Computed values

When InSCl (P2_1/c) is calculated with r²SCAN+rVV10, the hole density of states mass is 4.3 m_e, the effective density of valence states at 300 K is 2.3e+20 per cm³ and the distance to the next valence band is 0.00 eV.